CuGaSe₂ with a CuGaS₂ content of 27% and magnesium doping of 10^18 cm⁻³, for a growth temperature of 575 °C, an anion share of 0.9 and a copper share of 0.9
functional: VASP (PBEsol)
supersaturation Δμ: -0.352 eV

GaAs, doped with 10^18.5 cm⁻³ Zn, grown at 850 °C with anion share 0
functional: HSE (33% exact exchange) defect and phase energies in mass action
supersaturation Δμ: -0.309 eV

GaSe containing 10^18.05 Cd atoms/cm³, grown at 900 °C and anion richness 1 (0 = anion-poor, 1 = anion-rich)
functional: HSE06 defect and phase energies in mass-action equilibrium
supersaturation Δμ: 0.267 eV

ZnTe containing 10^18.82 P atoms/cm³, grown at 850 °C and anion richness 0.55 (0 = anion-poor, 1 = anion-rich)
functional: HSE (33% exact exchange) defect and phase energies in mass action
supersaturation Δμ: -0.0215 eV

beryllium-doped GaP containing 10 mol% GaAs, with a dopant concentration of 10^19.1 cm⁻³, grown at 1000 °C and anion share 0.45
functional: HSE (33% exact exchange) defect energies in mass action
supersaturation Δμ: -0.226 eV

C-doped GaAs (10^15.5 cm⁻³) grown at 550 °C with an anion share of 0.6
functional: HSE (33% exact exchange) defect and phase energies with PBEsol corrections in mass action
supersaturation Δμ: 1.43 eV

magnesium-doped CuScO₂ with a dopant concentration of 10^19.9 cm⁻³, annealed at 775 °C after growth at 1100 °C, an anion share of 1, a copper share of 1 and a hydrogen partial pressure of 10^−2 bar
functional: HSE06 defect energies in mass-action equilibrium
remark: hydrogen from H2 or its compound with the anion, whichever gives it the lower chemical potential
supersaturation Δμ: -0.144 eV

CuGaS2, doped with 10^20 cm⁻³ Zn, grown at 950 °C with anion share 1 and copper share 1
functional: HSE (33% exact exchange) defect energies with mass action
supersaturation Δμ: -0.159 eV

GaAs with 5% GaP, doped with 10^16.2 cm⁻³ Zn, grown at 700 °C with anion share 0.65 and 10^−2 bar of hydrogen, annealed at 500 °C
functional: our DFT code (r2SCAN)
supersaturation Δμ: -1.43 eV

GaAs with 20% GaP, doped with 10^18.2 cm⁻³ Mg, grown at 850 °C with anion share 0.5
functional: VASP (PBEsol with hybrid band edges)
supersaturation Δμ: -0.183 eV

CuGaSe₂ containing 10^16 Be atoms/cm³, grown at 950 °C, anion richness 1 (0 = anion-poor, 1 = anion-rich) and copper share 1
functional: VASP (PBEsol)
supersaturation Δμ: -1.22 eV

InP containing 10^16.8 Zn atoms/cm³, grown at 620 °C and anion richness 0.8 (0 = anion-poor, 1 = anion-rich)
functional: HSE (33% exact exchange) defect and phase energies in mass action
supersaturation Δμ: -0.156 eV

GaP doped to 10^17.7 cm⁻³ with beryllium, grown at 850 °C in 10^−1 bar of hydrogen with the anion chemical potential a fraction 0.45 of the way from the anion-poor to the anion-rich limit, and subsequently annealed at 550 °C
functional: HSE (33% exact exchange) defect and phase energies in mass action
supersaturation Δμ: -0.627 eV

GaAs with 40% GaP, doped with 10^17.9 cm⁻³ Be, grown at 600 °C with anion share 0.7
functional: HSE (33% exact exchange) defect and phase energies in mass action
supersaturation Δμ: -0.229 eV

Cu₂O with dopant densities of 10^18 cm⁻³ for Na and 10^18.5 cm⁻³ for S after growth at 1100 °C with anion share 0.4
functional: VASP (PBEsol)
supersaturation Δμ: 1.39 eV

solid solution of 3 mol% MgTe in ZnTe, Li-doped at a level of 10^18.3 cm⁻³, grown under hydrogen (10^0 bar, 1000 °C, anion share 0.55) and thermally annealed at 450 °C
functional: VASP (PBEsol with hybrid band edges)
supersaturation Δμ: -0.582 eV